DFT results

When the (11-20) face of trigonal TaWC [P3m1, trigonal] (film thickness 7.7 Å) is calculated with DFT-PBEsol, the density of electronic states g(E) within roughly 0.2 eV on either side of the Fermi level is 0.720 states/eV per atom.